cubic BAs (space group F-43m), interstitial Pt by r2SCAN with HSE06 band edges (remark: a lower state may be missing; a further charge may be stable; a charge may not be stable) → highest stable charge state 2 e
wurtzite cadmium selenide (space group P6$_3$mc), point defect Li$_\text{i}$ by HSE06 (remark: a lower state may be missing; this method missed its lab check) → highest stable charge state 1 e, q$_{min}$ (lowest stable charge state) 0.00 e
rock-salt PbSe (space group Fm-3m), C on Pb's site by r2SCAN+rVV10 with HSE06 band edges (remark: a further charge may be stable; this method missed its lab check) → highest stable charge state 2 e
ordered Mg$_{0.25}$Zn$_{0.75}$Se (space group P-43m), point defect H$_\text{i}$, atomically ordered alloy by DD-RSH-CAM (remark: a lower state may be missing; this method missed its lab check) → highest stable charge state 1 e, q$_{min}$ (lowest stable charge state) -1 e
ordered Ga$_{0.875}$Al$_{0.125}$As (space group F-43m), point defect K$_\text{i}$, atomically ordered alloy by DD-RSH-CAM (remark: a lower state may be missing; this method missed its lab check) → highest stable charge state 1 e, q$_{min}$ (lowest stable charge state) 0.00 e
trigonal tellurium (space group P3$_1$21), point defect Pd$_\text{i}$ by HSE06 (remark: a lower state may be missing; a further charge may be stable; a charge may not be stable; this method missed its lab check) → highest stable charge state 2 e, q$_{min}$ (lowest stable charge state) 0.00 e
BiSbTe$_3$ (space group P2/m), point defect Sn$_\text{Bi}$, atomically ordered alloy by HSE06 (remark: this method missed its lab check) → highest stable charge state 0.00 e, q$_{min}$ (lowest stable charge state) -1 e
ordered ZnSe$_{0.25}$S$_{0.75}$ (space group P-43m), substitutional vanadium impurity at the Zn site, atomically ordered alloy by DD-RSH-CAM (remark: this method missed its lab check) → highest stable charge state 1 e, q$_{min}$ (lowest stable charge state) 0.00 e
ordered Hf$_{0.5}$Zr$_{0.5}$O$_2$ (space group P2$_1$), point defect Ag$_\text{Hf}$, atomically ordered alloy by HSE06 → highest stable charge state 1 e, q$_{min}$ (lowest stable charge state) -3 e
CdTe (cadmium telluride), point defect Ru$_\text{Cd}$ by HSE06 (remark: a charge may not be stable) → highest stable charge state 2 e
Al8SbAs7 (space group F-43m), interstitial Ni, an ordered alloy by HSE06 (remark: a lower state may be missing; this method missed its lab check) → highest stable charge state 1 e, q$_{min}$ (lowest stable charge state) 0.00 e
α-arsenic tritelluride (space group C2/m), point defect Ru$_\text{i}$ by HSE06 (remark: a lower state may be missing; a further charge may be stable; this method missed its lab check) → highest stable charge state 2 e, q$_{min}$ (lowest stable charge state) 0.00 e
zinc-blende ZnS (space group F-43m), N on S's site by r2SCAN with HSE06 band edges (remark: a further charge may be stable; this method missed its lab check) → highest stable charge state 0.00 e, q$_{min}$ (lowest stable charge state) -1 e
2H-molybdenum diselenide, point defect Mn$_\text{Mo}$ by HSE06 (remark: this method missed its lab check) → highest stable charge state 1 e
cubic La2O3 (space group Ia-3), interstitial Cl by r2SCAN with HSE06 band edges (remark: a lower state may be missing; a further charge may be stable) → highest stable charge state 1 e
As$_2$Se$_3$ (arsenic selenide) (space group C2/m), point defect Li$_\text{As}$, 4i site, CN = 6 (Se), mean d = 2.68 Å by DD-RSH-CAM (remark: a further charge may be stable; this method missed its lab check) → highest stable charge state 0.00 e, q$_{min}$ (lowest stable charge state) -2 e
ferroelectric lithium niobate, point defect Er$_\text{Li}$ by HSE06 (remark: a further charge may be stable) → highest stable charge state 2 e, q$_{min}$ (lowest stable charge state) 0.00 e
inverse spinel zinc orthostannate (space group P4$_1$22), point defect As$_\text{i}$ by HSE06 (remark: a lower state may be missing; the guest may have taken a host atom's site; this method missed its lab check) → highest stable charge state 5 e
Ga3AlP4 (space group P-43m), Mn on Al's site, an ordered alloy by r2SCAN with HSE06 band edges (remark: this method missed its lab check) → highest stable charge state 1 e, q$_{min}$ (lowest stable charge state) -1 e
ordered Mg$_{0.75}$Cd$_{0.25}$Te (space group P-43m), point defect Sc$_\text{Cd}$, atomically ordered alloy by DD-RSH-CAM (remark: a further charge may be stable; this method missed its lab check) → highest stable charge state 1 e, q$_{min}$ (lowest stable charge state) 0.00 e
luzonite-type Ga$_{0.75}$Al$_{0.25}$As, point defect Ba$_\text{Al}$, atomically ordered alloy by HSE06 (remark: not checked against measurements) → highest stable charge state 1 e, q$_{min}$ (lowest stable charge state) -1 e
galena (lead(II) sulfide) (space group Fm-3m), point defect Ag$_\text{i}$ by DD-RSH-CAM (remark: a lower state may be missing; this method missed its lab check) → highest stable charge state 1 e, q$_{min}$ (lowest stable charge state) 0.00 e
InAlP2 (space group P-4m2), As on Al's site by r2SCAN with HSE06 band edges → highest stable charge state 2 e, q$_{min}$ (lowest stable charge state) -1 e
ordered Mg$_{0.5}$Zn$_{0.5}$O (space group Pmc2$_1$), point defect Gd$_\text{Zn}$, atomically ordered alloy by r2SCAN with HSE06 band edges (remark: a further charge may be stable; this method missed its lab check) → highest stable charge state 1 e, q$_{min}$ (lowest stable charge state) 0.00 e
Dy2O3 (space group Ia-3), interstitial Ag by r2SCAN with HSE06 band edges (remark: a lower state may be missing; the carriers may be the host's own; a charge may not be stable; a further charge may be stable) → highest stable charge state 3 e
ordered Mg$_{0.5}$Zn$_{0.5}$Se (space group P-4m2), point defect Pd$_\text{Zn}$, atomically ordered alloy by HSE06 → highest stable charge state 1 e
stibnite Sb2S3 (space group Pnma), interstitial Pt by HSE06 (remark: a further charge may be stable; a lower state may be missing; this method missed its lab check) → highest stable charge state 4 e, q$_{min}$ (lowest stable charge state) -2 e
zircon (ZrSiO$_4$), point defect Pd$_\text{Si}$ by r2SCAN with HSE06 band edges (remark: the carriers may be the host's own; a charge may not be stable) → highest stable charge state 2 e
ordered In$_{0.25}$Al$_{0.75}$As (space group P-43m), point defect Ta$_\text{In}$, atomically ordered alloy by HSE06 → highest stable charge state 2 e, q$_{min}$ (lowest stable charge state) 0.00 e
α-gallium(III) oxide (space group R-3c), point defect Se$_\text{O}$ by HSE06 (remark: a further charge may be stable) → highest stable charge state 6 e, q$_{min}$ (lowest stable charge state) 0.00 e
MgAl2O4 spinel (space group Fd-3m), interstitial Fe by DD-RSH-CAM (remark: a lower state may be missing; a charge may not be stable; the carriers may be the host's own; this method missed its lab check) → highest stable charge state 4 e